Fe₆GaIn₇O₂₁ (P2₁/m), transition: Néel / HSE06 fit to orders / Curie-Weiss temperature by the fit to orders in HSE06 -835 K
Cu₃FeO₉Rh₄ (P-6m2), transition: Néel / HSE06 fit to orders / Curie-Weiss temperature by the fit to orders in HSE06 -1822 K
LiNiOF (Pmc21), transition: Néel / HSE06 fit to orders / Curie-Weiss temperature by the fit to orders in HSE06 5 K
C₂CuF₁₂Fe₂O₄Sn (C2/c), transition: Curie / HSE06 fit to orders / Curie-Weiss temperature by the fit to orders in HSE06 -197 K